Simulation summary

[DFT-PBEsol] orthorhombic HfV₂O₄ (space group Imma, no. 74): polycrystalline longitudinal sound velocity = 6.324 km s⁻¹, S-wave velocity of the polycrystalline material = 2.973 km s⁻¹, Debye characteristic temperature from elastic data = 463.1 K
[DFT-HSE06] 4H-SiC: lowest optical-branch frequency at the BZ center (negative for an imaginary mode) = 198.7 cm^-1
[PET-OMAD-S (machine-learned potential)] Zr3Pt2PdZn3 (space group P-62m): enthalpy of formation = -0.79 eV atom⁻¹
[PBEsol+D3(BJ)+SOC] orthorhombic InTeS (space group Cmcm, no. 63): average DOS within approximately ±0.2 eV of the Fermi level = 0.268 states/eV per atom
[DFT-r2SCAN] rhombohedral CsIrS₂ (space group R3m, no. 160): lowest optical-branch frequency at the BZ center (negative for an imaginary mode) = 65.23 cm^-1, Tr(κ_L)/3 at 300 K = 12.39 W m-1 K-1, κ_L (⊥ c, 300 K) = 16.89 W m-1 K-1, lattice thermal conductivity κ_L along c at 300 K = 3.394 W m-1 K-1, κ_l,avg (300 K, no isotope scattering) = 12.51 W m-1 K-1
[r2SCANh] trigonal Al₃As₂Sb (space group P3m1, no. 156): computed band gap E_g = 1.51 eV
[DFT-r2SCAN] hexagonal BaPtCu₄ (space group P-6m2, no. 187): enthalpy of formation = -0.18 eV atom⁻¹
[DFT-HSE06] hexagonal MnN (space group P-62m, no. 189): magnetic moment per atom = 1.85 μB per atom
[DFT-PBEsol] tetragonal BaAgGaSn₂ (space group I4mm, no. 107): average DOS within approximately ±0.2 eV of the Fermi level = 0.338 states/eV per atom, VRH shear modulus G = 23.14 GPa, Young's modulus (Voigt–Reuss–Hill average) = 60.92 GPa, elastic stiffness c11 = 71.52 GPa, elastic stiffness c12 = 47.19 GPa, elastic stiffness c13 = 45.56 GPa
[DFT-PBEsol] Rb2AgSb (space group Cmcm) (remark: doubtful): static dielectric constant κ = 11.6
[DFT-r2SCAN] hexagonal SrRh₃Ga₂ (space group P6/mmm, no. 191): mean atomic volume = 17.7 Å³ per atom
[DFT-r2SCAN] CaRh2GaSi (space group I4mm), at 5 GPa (remark: without LO-TO splitting): highest optical phonon frequency at Γ = 391 cm^-1